Calculated properties

compound; symmetry; case; functional; remark; result
HNaSeZn; R-3m, No. 166; zinc-site copper, 1 out of 8; SCAN0; -; "theoretical gap between filled and empty levels 2.134 eV; net spin moment of the cell 1 μB; largest spin moment on one atom 0.534 μB"
CuInSi2O6; R3; Sb substituting for Si (site 1 of 2), 1 in 8; PBEsol; -; theoretical gap between filled and empty levels 0.000 eV
Sn2Ge5Si5; P-4m2; neutral Cu interstitial, 48-atom cell; LDA; -; theoretical gap between filled and empty levels 0.000 eV
HfPt4S2Se8; P-3m1, No. 164; selenium-site phosphorus (site 1 of 4), 3.12% P-doped; BEEF-vdW; -; theoretical gap between filled and empty levels 0.000 eV
ordered Sn0.375Ge0.625Se0.375Te0.625; Pm, No. 6; neutral interstitial tin, 32-atom simulation cell; HSE06; -; theoretical gap between filled and empty levels 0.000 eV
perovskite calcium titanate; Pnma, No. 62; oxygen-site arsenic (5-fold site), 1 out of 24; DD-RSH-CAM; -; "theoretical gap between filled and empty levels 1.841 eV; net spin moment of the cell 1 μB; largest spin moment on one atom 0.401 μB"
ordered In0.875Ga0.125Te0.25Se0.75; P3m1, No. 156; neutral vacancy on the indium sublattice (site 6 of 7), 48-atom simulation cell; HSE06+D3(BJ); -; theoretical gap between filled and empty levels 0.000 eV
SrRu2O6 (strontium ruthenium oxide); P-31m, No. 162; oxygen-site selenium, 1 out of 18; HSE06; -; theoretical gap between filled and empty levels 0.000 eV
Cu2ZnSiSe4 (copper zinc silicon selenide); Pmn2_1, No. 31; silicon-site chromium, 1 out of 4; DD-PBE0; -; "theoretical gap between filled and empty levels 0.625 eV; net spin moment of the cell 2 μB; largest spin moment on one atom 2.609 μB"
In3Ga2AsSb4; C2; Ge substituting for Ga (site 2 of 2), 1 in 6; HSE06; -; theoretical gap between filled and empty levels 0.000 eV
ordered InAs0.25Sb0.75; Pm, No. 6; neutral interstitial antimony, 32-atom simulation cell; HSE06; -; theoretical gap between filled and empty levels 0.000 eV
Bi2O10Se3; C2/c, No. 15; selenium-site antimony (3-fold site), 1 out of 6; DD-RSH-CAM; -; "theoretical gap between filled and empty levels 2.610 eV; net spin moment of the cell 1 μB; largest spin moment on one atom 0.169 μB"
NaLa2FeO6 (sodium lanthanum iron oxide); R-3, No. 148; iron-site cobalt, 1 out of 4; HSE06; -; "theoretical gap between filled and empty levels 2.081 eV; net spin moment of the cell 11 μB; largest spin moment on one atom 2.746 μB"
ZrTe5 (zirconium pentatelluride); Cmcm, No. 63; zirconium-site scandium, 1 out of 6; HSE06+D3(BJ); -; theoretical gap between filled and empty levels 0.000 eV
Sr2ZrMnO6 (strontium zirconium manganese oxide); Fm-3m, No. 225; oxygen-site fluorine, 1 out of 24; HSE06; not the ground state; "theoretical gap between filled and empty levels 1.746 eV; net spin moment of the cell 13 μB; largest spin moment on one atom 3.452 μB"
Hg7Se2Te5; P1, No. 1; -; HSE06; -; theoretical gap between filled and empty levels 0.000 eV